First-principles data

YZr$_{3}$N$_{4}$(010) (Cmmm, orthorhombic), YZrN$_{2}$-terminated, with Zr$_{2}$N$_{2}$ beneath; r2SCAN; workfunction: 1.55 eV
Zr$_{2}$CO(10-11) (R3m, rhombohedral), Zr-terminated, with C beneath; r2SCAN; workfunction: 3.67 eV
YRhIn(0001) (P-62m, hexagonal), Rh$_{2}$In$_{3}$-terminated, with Y$_{3}$Rh beneath; r2SCAN; workfunction: 4.13 eV
Li$_{2}$Tm$_{3}$Ge$_{3}$(130) (Cmcm, orthorhombic), terminated by 2 Li, with Tm$_{2}$Ge$_{2}$ beneath; r2SCAN; workfunction: 3.63 eV
TbAl2 (Fd-3m), (111) surface, ending in half a plane of Tb over 3 Al; r2SCAN; workfunction: 2.68 eV
YNiAl$_{4}$Ge$_{2}$(10-11) (R-3m, rhombohedral), Al-terminated, with Ge beneath; r2SCAN; workfunction: 4.82 eV
CsCl-type MgPd(111) (Pm-3m, cubic), Pd-terminated, with Mg beneath; r2SCAN; workfunction: 4.36 eV
Nb$_{7}$Mo(100) (P4/mmm, tetragonal), Nb$_{3}$Mo-terminated, with 4 Nb beneath; r2SCAN; workfunction: 3.60 eV
V3Te4 (C2/m), (110) surface, ending in Te over V and Te; r2SCAN; workfunction: 5.00 eV
BaSn$_{3}$(10-10) (P6$_{3}$/mmc, hexagonal), Ba-terminated, with Sn beneath; r2SCAN; workfunction: 2.58 eV
57R-silicon carbide(10-14) (R3m, rhombohedral), terminated by Si (out of Si$_{4}$C$_{4}$), with C (out of SiC), Si (out of SiC), half a plane of Si$_{4}$C$_{4}$, 2 C (out of SiC$_{2}$), 2 Si, C, Si, half a plane of C, SiC (out of Si$_{2}$C) and Si beneath; r2SCAN; workfunction: 4.77 eV; vs experiment: SiC (phase not stated): work function 3.5 eV (thermionic emission)
Co$_{2}$Ir$_{3}$(10-11) (R-3m, rhombohedral), terminated by half a plane of Ir, with Ir and Co beneath; r2SCAN; workfunction: 4.95 eV
CaLaBi$_{6}$(001) (P4/mmm, tetragonal), terminated by half a plane of CaBi, with 2 Bi beneath; r2SCAN+rVV10; workfunction: 3.24 eV
TbAuIn (P-62m), (10-10) surface, ending in half a plane of TbAuIn over In; r2SCAN; workfunction: 3.98 eV
La$_{3}$Ni$_{4}$Ga$_{2}$(001) (C2/m, monoclinic), La-terminated, with Ni beneath; r2SCAN; workfunction: 2.27 eV
YPt$_{2}$In(0001) (P6$_{3}$/mmc, hexagonal), Pt-terminated, with In beneath; r2SCAN; workfunction: 4.54 eV